First-principles data

Within PBEsol, Pd<sub>2</sub>CuH<sub>2</sub> in I4/mmm is found to have a logarithmically averaged phonon energy ħω_log of 40.7 meV, a London magnetic penetration depth of the defect-free crystal of 41 nm, a coherence length ξ of the defect-free superconductor of 1296 nm, a Fermi-surface variation of the superconducting energy gap Δ of 120 % and an electron–phonon coupling constant times mean square phonon energy of 1369 meV².
Within PBEsol, Zr<sub>6</sub>PdSb<sub>2</sub> in P-62m is found to have a logarithmically averaged phonon energy ħω_log of 14.9 meV, a London magnetic penetration depth of the defect-free crystal of 72 nm, a coherence length ξ of the defect-free superconductor of 1892 nm and an electron–phonon coupling constant times mean square phonon energy of 109 meV².